First-principles data

In2AlN3 (space group I-4m2)
functional: PBEsol
lowest optical phonon at the zone centre (negative if imaginary): 103.8 cm⁻¹
mean lattice thermal conductivity at 300 K: 70.48 W/(m K)
lattice thermal conductivity across the c axis at 300 K: 81.45 W/(m K)
mean lattice thermal conductivity at 300 K with a single isotope of each element: 71.06 W/(m K)